First-principles data

AlAu$_2$BaGa (Cmme); HSEsol; electronic density of states near the Fermi level (within about 0.4 eV) 0.466 states/eV per atom
As$_6$P$_6$Ru$_4$Y (R$\bar{3}$); DFT-PBEsol; electronic density of states near the Fermi level (within about 0.4 eV) 0.252 states/eV per atom; mixing enthalpy with respect to Im$\bar{3}$ YRu$_4$P$_{12}$ and Im$\bar{3}$ YRu$_4$As$_{12}$ 28.91 meV per atom
TiCrAs (P-62m), P substituting for As (next to 6 Cr and 3 Ti), 1 in 9; DFT-PBEsol; electronic density of states near the Fermi level (within about 0.4 eV) 0.695 states/eV per atom
AlIrPdZr (F$\bar{4}$3m); DFT-PBEsol; electronic density of states near the Fermi level (within about 0.4 eV) 0.577 states/eV per atom
Sr2AgCu3P4 (P-4m2), neutral P vacancy (site 2 of 3), 30-atom cell; DFT-HSE06; electronic density of states near the Fermi level (within about 0.4 eV) 0.277 states/eV per atom
Ge$_2$Ni$_2$Zr (P4/nmm), Si replacing Ge (5-fold site), 1 in 16; DFT-HSE06; electronic density of states near the Fermi level (within about 0.4 eV) 0.366 states/eV per atom
La$_3$OZn (Imma), neutral antisite La on the Zn sublattice, 30-atom cell; optPBE-vdW; electronic density of states near the Fermi level (within about 0.4 eV) 0.845 states/eV per atom
MoNbS$_8$W$_2$ (P1), Cr replacing W (site 1 of 2), 1 in 6; r2SCAN+D3(BJ); electronic density of states near the Fermi level (within about 0.4 eV) 0.290 states/eV per atom
AlC$_3$Ta$_4$ MAX phase; r2SCAN-L; electronic density of states near the Fermi level (within about 0.4 eV) 0.327 states/eV per atom
CuRu$_2$Ti$_3$ (P4/mmm); DFT-HSE06; electronic density of states near the Fermi level (within about 0.4 eV) 0.471 states/eV per atom
Sc2AgGa2 (P4/mbm); MS0; electronic density of states near the Fermi level (within about 0.4 eV) 0.583 states/eV per atom
Fe$_4$Ga$_4$Y$_3$ (I$\bar{4}$2m), neutral antisite Ga on the Fe sublattice, 33-atom cell; DFT-PBEsol; electronic density of states near the Fermi level (within about 0.4 eV) 0.890 states/eV per atom; degree of spin polarisation around E$_F$ -22.74 %; maximum atom-resolved spin moment 1.560 μ_B
Ga$_6$Mn$_5$ (Immm); DFT-r2SCAN; electronic density of states near the Fermi level (within about 0.4 eV) 0.475 states/eV per atom; degree of spin polarisation around E$_F$ -25.62 %; maximum atom-resolved spin moment 3.443 μ_B
Cr3Si-type trimolybdenum silicide, Pd replacing Si, 12.5% Pd; r2SCAN-L; electronic density of states near the Fermi level (within about 0.4 eV) 0.492 states/eV per atom
AsP$_3$ (R3m), neutral As vacancy, 64-atom cell; optB88-vdW; electronic density of states near the Fermi level (within about 0.4 eV) 0.197 states/eV per atom
Au5Ag2Al (Pbam); DFT-HSE06; electronic density of states near the Fermi level (within about 0.4 eV) 0.212 states/eV per atom
AsSSc$_3$ (P2$_1$/m); DFT-r2SCAN; electronic density of states near the Fermi level (within about 0.4 eV) 0.609 states/eV per atom
CaFeSn$_3$ (I4mm), neutral Sn vacancy (2-fold site), 25-atom cell; DFT-PBEsol; electronic density of states near the Fermi level (within about 0.4 eV) 0.723 states/eV per atom; degree of spin polarisation around E$_F$ -32.23 %; total spin moment m$_s$ of the cell 7.83 μ_B; maximum atom-resolved spin moment 2.015 μ_B
AuIn$_5$La (P4/mmm); r2SCAN+rVV10; electronic density of states near the Fermi level (within about 0.4 eV) 0.410 states/eV per atom
ordered In$_{0.6}$Al$_{0.4}$P (C2/m); r2SCAN+rVV10; electronic density of states near the Fermi level (within about 0.4 eV) 0.388 states/eV per atom
WVS3Se (P3m1), neutral V vacancy (next to 3 S and 3 Se), 36-atom cell; GAM (remark: doubtful: the cells may differ in a second way, such as a distortion that only some of them made, so their differences needn't come from the stated change); electronic density of states near the Fermi level (within about 0.4 eV) 0.288 states/eV per atom; degree of spin polarisation around E$_F$ -0.32 %; total spin moment m$_s$ of the cell 3.256 μ_B
LiPd$_2$ (Fd$\bar{3}$m); DFT-HSE06; electronic density of states near the Fermi level (within about 0.4 eV) 0.362 states/eV per atom
AgBiCuO$_4$ (Imma); DFT-PBEsol; electronic density of states near the Fermi level (within about 0.4 eV) 0.373 states/eV per atom; degree of spin polarisation around E$_F$ 14.46 %; maximum atom-resolved spin moment 0.403 μ_B
CoNi$_4$Rh$_2$Ru$_5$ (Cm); DFT-PBEsol (remark: doubtful: it relaxed to a cell whose proportions differ from the given one's by over 8%); electronic density of states near the Fermi level (within about 0.4 eV) 1.389 states/eV per atom; degree of spin polarisation around E$_F$ -5.74 %; maximum atom-resolved spin moment 1.371 μ_B; mixing enthalpy with respect to Amm2 RhCo$_3$Ni$_2$ and Amm2 RhRu$_3$Ni$_2$ 16.07 meV per atom